1. Ru(0001), with a quarter layer of O in hcp hollows (2×2), reaction Hf(OtBu)4 → Hf(OtBu)3* + OtBu* (Hf(OtBu)4 = tetrakis(tert-butoxo)hafnium), 1.76 nm² cell, gas at 10 Pa: transition-state theory on optB88-vdW//r²SCAN+rVV10 (remark: r2SCAN+rVV10 missed its lab check on sticking probabilities; includes a rearrangement of the surface; the saddle covers only part of the step; the saddle may be that of another motion) Arrhenius activation energy for reaction from the adsorbed state (250 °C) 0.33 eV, base-10 logarithm of the unimolecular rate constant from the adsorbed state in s⁻¹ at 250 °C 10.5, lg(r<sub>f</sub> / s⁻¹) per site, reverse reaction excluded, T = 250 °C 4.0